Computed values

titanium nickel germanide TiNiGe2 in Pmn21, (010) surface plane, 11.5 Å thick film by DFT-PBEsol → work function Φ 4.05 eV
TiMoN2 in P-6m2, (11-20) surface, 8.5 Å film by DFT-PBEsol → average nearest-neighbor distance 2.062 Å, z_max − z_min of the slab's atomic positions 7.020 Å, smallest interatomic separation 1.968 Å